With DFT (LDA), we obtain for PbZn2HgS4 (I-42m, tetragonal) (remark: doubtful: it includes the strain energy of another functional's geometry) an alloy formation enthalpy from the I-42m parent compounds PbHg3S4 and PbZn3S4 of 5.579 meV per atom.